Calculated properties

Formula  System  Theory  Remark  lg(k_fwd/s⁻¹) at 200 °C  lg(k_fwd/s⁻¹) at 300 °C  lg(k_fwd/s⁻¹) at 400 °C
acac-release step BH2OC(CH3)(CHC(CH3)(O))* ⟶ acac* + BH2* at the Rh(100) surface  acac: acetylacetonate  harmonic transition-state theory on RPBE//rev-vdW-DF2  a lower, chelated state may have been missed; further bonds break past the saddle  5.1  6.5  7.5